First-principles data

At the GGA-PBEsol level, tetragonal ordered ScTa0.5Nb0.5O4 (I-4, no. 82) (remark: doubtful: the cell and its end members may not have kept one structure) shows a ΔH_mix relative to ScNbO4 (I41/a) and ScTaO4 (I41/a) of 0.262 meV per atom.